{"compound": "clean NiAl(110) surface", "system": "ordered monolayer of the phosphonic acid C6H2F5O3P (R-PO(OH)2 → RPO3H* + ½ H2, R = pentafluorophenyl)", "method": "BEEF-vdW on rev-vdW-DF2 geometries", "remark": "this kind of calculation missed its lab check", "optimal packing density among 2.89, 3.46 and 4.33 (lowest energy per molecule) [molecules/nm²]": 2.89}
{"compound": "4H-SiC (0001) bearing a single OH on each uppermost Si atom", "system": "ordered monolayer of the aminosilane C15H36N2Si (O-H* + R-SiMe2(NMe2) → O-SiMe2R* + HNMe2, R = 11-aminoundecyl)", "method": "optB88-vdW on rev-vdW-DF2 geometries", "remark": "this kind of calculation missed its lab check; on the hexagonally stacked one of this polytype's two terraces", "optimal packing density among 2.04, 2.44 and 3.05 (lowest energy per molecule) [molecules/nm²]": 2.04}
{"compound": "H-terminated diamond(111), with one H on each top C atom", "system": "ordered monolayer of the alkene C12H7F17 (C-H* + R-CH=CH2 → C-CH2CH2R*, R = 1H,1H,2H,2H-perfluorodecyl)", "method": "r²SCAN+rVV10 on rev-vdW-DF2 geometries", "remark": "this kind of calculation missed its lab check", "optimal packing density among 2.61, 3.04 and 3.65 (lowest energy per molecule) [molecules/nm²]": 3.04}
{"compound": "adsorbate-free Ta(110) surface", "system": "ordered monolayer of C6H6O (R-OH → RO* + ½ H2, R = phenyl)", "method": "r²SCAN+rVV10 on rev-vdW-DF2 geometries", "remark": "this kind of calculation missed its lab check; at one density or more, a ring has leant over, and binds through its carbons", "optimal packing density among 3.72, 4.35 and 5.21 (lowest energy per molecule) [molecules/nm²]": 3.72}
{"compound": "clean RuO2(110) surface", "system": "ordered monolayer of the alcohol C4H10O (R-OH → RO* + H*, R = butyl, H* on a surface anion)", "method": "BEEF-vdW on rev-vdW-DF2 geometries", "remark": "this kind of calculation missed its lab check; r2SCAN+rVV10's magnetism here may be an artefact; at one density or more, protons moved, so the layer isn't quite the equation's product; at one density or more, without spin, though the layer may be magnetic", "optimal packing density among 2.55, 3.4 and 5.1 (lowest energy per molecule) [molecules/nm²]": 2.55}
{"compound": "bare WC(0001), ending in W", "system": "ordered monolayer of the phosphonic acid C4H11O3P (R-PO(OH)2 → RPO3H* + ½ H2, R = butyl)", "method": "BEEF-vdW on rev-vdW-DF2 geometries", "remark": "this kind of calculation missed its lab check", "optimal packing density among 3.42, 3.9 and 4.55 (lowest energy per molecule) [molecules/nm²]": 4.55}
{"compound": "pristine (110) surface of rutile GeO2", "system": "ordered monolayer of the carboxylic acid C7H6O2 (R-COOH → RCOO* + H*, R = phenyl, H* on a surface anion)", "method": "BEEF-vdW on rev-vdW-DF2 geometries", "remark": "this kind of calculation missed its lab check; sensitive to the slab's thickness", "optimal packing density among 2.8, 3.74 and 4.2 (lowest energy per molecule) [molecules/nm²]": 2.80}
{"compound": "clean ZrN(100) surface", "system": "ordered monolayer of the carboxylic acid C13H26O2 (R-COOH → RCOO* + ½ H2, R = dodecyl)", "method": "rev-vdW-DF2", "remark": "this kind of calculation missed its lab check", "optimal packing density among 3.18, 3.82 and 4.77 (lowest energy per molecule) [molecules/nm²]": 3.82}
{"compound": "adsorbate-free Al(111) surface", "system": "ordered monolayer of the thiol C6H5F9S (R-SH → RS* + ½ H2, R = 1H,1H,2H,2H-perfluorohexyl)", "method": "BEEF-vdW on rev-vdW-DF2 geometries", "remark": "this kind of calculation missed its lab check", "optimal packing density among 2.42, 2.9 and 3.63 (lowest energy per molecule) [molecules/nm²]": 3.63}
{"compound": "bare tetragonal SrTiO3(001), SrO-ended", "system": "ordered monolayer of the alcohol C18H38O (R-OH → RO* + H*, R = octadecyl, H* on a surface anion)", "method": "optB88-vdW on rev-vdW-DF2 geometries", "remark": "this kind of calculation missed its lab check", "coverage Γ with the lowest energy per adsorbed molecule (3.3 or 4.95) [molecules/nm²]": 3.30}
{"compound": "bare CoSi2(111), ending in a Si-Co-Si trilayer", "system": "ordered monolayer of the carboxylic acid C19H38O2 (R-COOH → RCOO* + ½ H2, R = octadecyl)", "method": "rev-vdW-DF2", "remark": "this kind of calculation missed its lab check", "optimal packing density among 3.28, 4.1 and 5.47 (lowest energy per molecule) [molecules/nm²]": 4.10}
{"compound": "adsorbate-free Cu(100) surface", "system": "ordered monolayer of the amine C10H6F17N (R-NH2 → RNH2*, R = 1H,1H,2H,2H-perfluorodecyl)", "method": "BEEF-vdW on rev-vdW-DF2 geometries", "remark": "this kind of calculation missed its lab check", "optimal packing density among 2.25, 2.63 and 3.16 (lowest energy per molecule) [molecules/nm²]": 2.63}